YInS3 (P21/m), temp. 300 K by r2SCAN+rVV10 => median phonon MFP for thermal transport 48 nm, median phonon group velocity (heat-carrying modes) 2.1 km/s, median τ of heat-carrying phonons 19 ps
BaSrMgSb2 (Cmc21), temp. 600 K by r2SCAN+rVV10 => median phonon MFP for thermal transport 10 nm, median phonon group velocity (heat-carrying modes) 1.7 km/s, median τ of heat-carrying phonons 5.7 ps